Simulation summary

tetragonal Ir$_2$HfSc in P4/mmm, #123, (110) surface plane, 6.6 Å film / TM / density of states within about 0.2 eV of the Fermi level: 0.647 states/eV per atom
rhombohedral VZr$_3$Se$_8$ in R$\bar{3}$m, #166, freestanding sheet, 2 layers / HSE06+D3(BJ) (remark: doubtful: the run may have ended in a false, metastable or unconverged electronic or spin state) / density of states within about 0.2 eV of the Fermi level: 0.169 states/eV per atom / spin polarisation near the Fermi level: 38.25 % / largest spin moment on one atom: 1.815 μB
Al$_4$CoRu$_3$, (100) surface slab, about 8 Å thick ({110} on the underlying cubic axes), with Cu for the outermost Al / PBEsol / density of states within about 0.2 eV of the Fermi level: 1.162 states/eV per atom / spin polarisation near the Fermi level: -8.36 % / largest spin moment on one atom: 1.613 μB
TaMn2Ge in Fm-3m / rMS-RPBEl / density of states within about 0.2 eV of the Fermi level: 0.534 states/eV per atom / mean Fermi velocity: 2.870 10⁵ m/s / spin polarisation near the Fermi level: -17.59 % / largest spin moment on one atom: 2.983 μB
Sn$_3$IrLa, (100) surface slab, about 10 Å thick (on the ordered crystal's own axes) / HSE06 / density of states within about 0.2 eV of the Fermi level: 0.376 states/eV per atom
HfCuSiAs in P4/nmm / r2SCAN / density of states within about 0.2 eV of the Fermi level: 0.159 states/eV per atom
monoclinic Sn$_3$InPt$_2$Sr$_2$ in Cm, #8 / MGGAC / density of states within about 0.2 eV of the Fermi level: 0.355 states/eV per atom
tetragonal AlZn in P4/nmm, #129, (100) surface plane, 7.0 Å film / PBEsol (remark: doubtful) / density of states within about 0.2 eV of the Fermi level: 0.415 states/eV per atom